Computed values

Compound & Symmetry & System & Functional & Result \\
\hline
SrNiCuSi & P-6m2 & (11-20) surface plane, 10.1 Å thick film & HISS & E_vac − EF 3.21 eV \\
LaScNi2Ga2 & P-3m1 & (11-20) surface, 8.5 Å film & LDA & computed band gap 0.00 eV \\